Simulation summary

## Ni3Ge [P63/mmc], (0001) surface, no spin
r2SCAN results
surface energy: 1.7 J m-2

## Si3B4O12 [Fdd2], (310) surface
r²SCAN+rVV10 results
surface energy: 1.2 J m-2